Calculated properties

MACE-MPA-0 (machine-learned potential) predicts that ordered Sc0.25Ga0.5Al0.25N (P2/m, No. 10) has an elastic Debye temperature of 656.1 K.